Calculated properties

crystal  space group  theory  remark  elastic constant C11 [GPa]  elastic constant C12 [GPa]  elastic constant C13 [GPa]  elastic constant C33 [GPa]  elastic constant C44 [GPa]  elastic constant C66 [GPa]
inverse spinel NiFe2O4  Imma  PBE0  in the model cell's axes, which needn't be the real crystal's  327  128  153  280  89.0  63.7
inverse spinel magnesium thioindate  Imma  revTPSS  in the model cell's axes, which needn't be the real crystal's  119  36.4  61.4  88.6  37.9  13.8
cubic silicon hexaboride  -  B3LYP  from a calculation that gave no moduli  418  18.2  18.2  418  -5.4  -5.4
Mg7Si4O14(OH)2  C2  r2SCAN+rVV10  in the model cell's axes, which needn't be the real crystal's  274  70.4  92.8  297  95.5  89.8
B4C  Cm  B3LYP  in the model cell's axes, which needn't be the real crystal's  528  87.7  87.3  572  225  201
beta-sodium tetrahydridoborate  P42/nmc  revPBE  in the model cell's axes, which needn't be the real crystal's  27.8  3.3  11.2  30.1  8.5  2.9
W5B21  P63/m  vdW-DF2  in the model cell's axes, which needn't be the real crystal's  569  96.4  130  474  233  236
FeGe(OH)6  P1  BLYP  in the model cell's axes, which needn't be the real crystal's  128  33.0  34.3  134  35.2  35.9